{"compound": "the reaction IrO(acac)* → Ir(acac)* + O* on Ir(211)", "system": "acac: acetylacetonate", "method": "rev-vdW-DF2", "remark": "the barrier may be too low, as DFT didn't follow the whole path", "iridium-oxygen distance in the activated complex (bond being broken) [Å]": 3.05, "modulus of the imaginary harmonic frequency of the transition structure on a rigid slab [cm⁻¹]": 147, "net atomic Bader charges summed over the adsorbate in the transition state [e]": -1.09, "ΔE_ZPE‡ for the forward reaction [eV]": -0.02}
{"compound": "reaction Ir(acac)(CO)2* → Ir(CO)2* + acac* on Si-terminated IrSi(011) (axes b < a < c)", "system": "acac: acetylacetonate", "method": "rev-vdW-DF2", "iridium-oxygen distance in the activated complex (bond being broken) [Å]": 2.60, "modulus of the imaginary harmonic frequency of the transition structure on a rigid slab [cm⁻¹]": 61, "net atomic Bader charges summed over the adsorbate in the transition state [e]": -1.26, "ΔE_ZPE‡ for the forward reaction [eV]": -0.03}
{"compound": "the reaction Ir(CH3C(O)CHC(CH2)O)* → Ir* + CH3C(O)CHC(CH2)O* on Al/Ir-terminated IrAl(110)", "method": "rev-vdW-DF2", "remark": "an earlier saddle may be higher; the saddle is mainly another motion than the bond's breaking", "iridium-oxygen distance in the activated complex (bond being broken) [Å]": 2.56, "modulus of the imaginary harmonic frequency of the transition structure on a rigid slab [cm⁻¹]": 56, "net atomic Bader charges summed over the adsorbate in the transition state [e]": -1.74, "ΔE_ZPE‡ for the forward reaction [eV]": 0.01}